[r²SCAN] rock-salt SrS (Fm-3m), +1.5% biaxial strain in the (001) plane (remark: doubtful): m_e* = 0.43 m0
[rev-vdW-DF2] zinc indium selenide (ZnIn2Se4) (I-4, No. 82): m_e* = 0.09 m0